DFT results

crystal & symmetry & experiment & method & remark & result \\
\hline
Ac$_3$NpN$_4$ & Pmn2$_1$ & - & r2SCAN meta-GGA & - & Bader partial charge averaged over Ac sites 1.91 e; Bader partial charge averaged over Np sites 1.72 e; Bader partial charge averaged over N sites -1.87 e \\
Ni$_2$Ir & Cm & - & r2SCAN meta-GGA & - & ΔH$_f$ 0.05 eV/atom \\
CsW(PO$_4$)$_2$ & C2/m & - & HSE06 hybrid DFT & - & calculated direct gap E$_g$^dir 1.84 eV \\
Tl$_2$Ni(CN)$_4$ & P2$_1$/c & - & r2SCAN meta-GGA & - & electron effective mass m* 0.87 mₑ \\
PdSe & P4$_2$/mbc & PdSe (B34, P42/m): band gap 0.2 eV (polycrystal, thermal gap, n-type) & HSE06 hybrid DFT & - & calculated direct gap E$_g$^dir 0.99 eV; bandgap calculated with spin–orbit coupling (SOC) 0.89 eV \\
C$_9$H$_{13}$Ga & P$\bar{1}$ & - & r2SCAN+rVV10 & - & ΔH$_f$ -0.06 eV/atom \\
Hf$_3$Ni$_2$Si$_3$ & Cmcm & - & r2SCAN meta-GGA & - & principal component of the electric field gradient at the nickel site 1.61 ×10²¹ V/m²; EFG asymmetry parameter η at the Ni site 0.08; unsigned quadrupole coupling constant (QCC) of Ni 6.29 MHz; maximum nickel nuclear quadrupole resonance (NQR) frequency 3.15 MHz \\
KNaGa$_2$Br$_8$ & R$\bar{3}$ & - & r2SCAN+rVV10 & - & V/N 31.1 Å³/atom \\
Sc$_6$Rh$_2$Ga & Immm & - & r2SCAN meta-GGA & - & number of electrons in occupied 3d states per Sc atom 1.8; DOS-weighted average of E − E$_F$ over occupied Sc 3d states -1.61 eV; number of electrons in occupied 4d states per Rh atom 8.4; DOS-weighted average of E − E$_F$ over occupied Rh 4d states -3.01 eV; number of electrons in occupied 4s states per Ga atom 1.3; DOS-weighted average of E − E$_F$ over occupied Ga 4s states -6.41 eV \\
TaNbAl$_6$ & P4/mmm & - & r2SCAN meta-GGA & - & interband ε$_2$ averaged over 800–2500 nm 12 \\
Sc$_2$PdIn & P4/mmm & - & r2SCAN meta-GGA & metallic, and in good metals electrons carry most of the heat & B/G ratio 2.49; longitudinal speed of sound 4.66 km s⁻¹; sound velocity v$_T$ (shear mode) 2.38 km s⁻¹; average sound velocity 2.67 km s⁻¹; Debye temperature T$_D$ 292 K; minimum lattice contribution to the thermal conductivity 0.71 W m⁻¹ K⁻¹ \\
In$_3$AsSe$_6$ & P$\bar{1}$ & - & r2SCAN+rVV10 & - & elastic stiffness constant C$_{24}$ -3.8 GPa; elastic stiffness constant C$_{25}$ 2.1 GPa; elastic stiffness constant C$_{26}$ -5.1 GPa; elastic stiffness constant C$_{34}$ 8.3 GPa; elastic stiffness constant C$_{35}$ 2.8 GPa; elastic stiffness constant C$_{36}$ -6.5 GPa \\
BaSrZn2In2 & P-3m1 & - & r2SCAN meta-GGA & - & wavelength of the dip in reflectivity 450 nm; R$_{min}$ at the reflectivity dip 41 % \\
SrTaON$_2$ & C2/m & - & r2SCAN meta-GGA & - & elastic stiffness constant C$_{44}$ 45.5 GPa; elastic stiffness constant C$_{55}$ 38.1 GPa; elastic stiffness constant C$_{66}$ 64.1 GPa; elastic stiffness constant C$_{15}$ 9.2 GPa; elastic stiffness constant C$_{25}$ -4.3 GPa; elastic stiffness constant C$_{35}$ -1.4 GPa \\
La$_4$Pd$_{12}$In & Im$\bar{3}$m & - & r2SCAN meta-GGA & - & V/N 19.3 Å³/atom \\
CaHgGe & P63mc & - & r2SCAN meta-GGA & - & number of electrons in occupied 5d states per Hg atom 9.9; DOS-weighted average of E − E$_F$ over occupied Hg 5d states -8.36 eV; number of electrons in occupied 4s states per Ge atom 1.7; DOS-weighted average of E − E$_F$ over occupied Ge 4s states -8.96 eV; number of electrons in occupied 4p states per Ge atom 4.0; DOS-weighted average of E − E$_F$ over occupied Ge 4p states -2.81 eV \\